1. Cd3SnS4 (P4/mmm), on the lattice of Pb3SnS4: DFT (r2SCAN) mean distance to the nearest neighbour 2.804 Å, mean distance from the Cd site to its 6 nearest neighbours 2.946 Å
2. orthorhombic VO2At (Cmcm, No. 63), in the unit cell of TaO2At: rVV10 mean distance to the nearest neighbour 2.170 Å, mean distance from the V site to its 5 nearest neighbours 1.957 Å
3. cubic Co2MnSb (cobalt manganese antimonide) (Fm-3m, No. 225), in the unit cell of Co2MnGa: DFT (r2SCAN) mean distance to the nearest neighbour 2.458 Å, mean distance from the Sb site to its 8 nearest neighbours 2.458 Å
4. tetragonal Hf5In intermetallic (P4/mmm, No. 123), in the unit cell of Nb5In: DFT (r2SCAN) mean distance to the nearest neighbour 2.882 Å, mean distance from the Hf site to its 14 nearest neighbours 3.082 Å
5. cubic Rb2PtBr6 (rubidium platinum bromide) (Fm-3m, No. 225), in the unit cell of Rb2PtCl6: hybrid DFT (HSE06) mean distance to the nearest neighbour 2.707 Å, mean distance from the Br site to its first shell of neighbours 2.456 Å
6. rhombohedral Sr2SCl2 (R-3m, No. 166), in the unit cell of Sr2SBr2: HSE06+D3 mean distance to the nearest neighbour 2.933 Å, mean distance from the Cl site to its 3 nearest neighbours 2.900 Å
7. rhombohedral TlInCl3 (thallium indium chloride) (R3, No. 146), +1.5% biaxial strain parallel to (0001), zero out-of-plane strain: DFT-PBEsol mean distance to the nearest neighbour 2.721 Å, shortest distance from Cl to its first shell of neighbours 2.523 Å, longest distance from Cl to its first shell of neighbours 2.568 Å
8. metacinnabar (HgS), +3% biaxial strain parallel to (001), zero out-of-plane strain: DFT (r2SCAN) mean distance to the nearest neighbour 2.619 Å, shortest distance from Hg to its first shell of neighbours 2.619 Å, longest distance from Hg to its first shell of neighbours 2.619 Å
9. SC16 GaAs (Pa-3), +3% uniaxial strain along [001], other dimensions held: DFT (r2SCAN) mean distance to the nearest neighbour 2.423 Å, shortest distance from As to its first shell of neighbours 2.423 Å, longest distance from As to its first shell of neighbours 2.555 Å
10. trigonal InAl2N3 (indium aluminum nitride) (P3m1, No. 156), under uniaxial strain of +2% in the [0001] direction, other dimensions fixed: DFT (r2SCAN) mean distance to the nearest neighbour 1.937 Å, shortest distance from N to its first shell of neighbours 1.875 Å, longest distance from N to its first shell of neighbours 2.212 Å
11. trigonal LaInCN2O2 (P3m1, No. 156), in the unit cell of LaYCN2O2: DFT (r2SCAN) mean distance to the nearest neighbour 1.834 Å, mean distance from the In site to its 4 nearest neighbours 2.276 Å
12. Mg5CdO6 (P4/mmm), on the lattice of Mg5ZnO6: DFT (r2SCAN) mean distance to the nearest neighbour 2.032 Å, mean distance from the Cd site to its 6 nearest neighbours 2.170 Å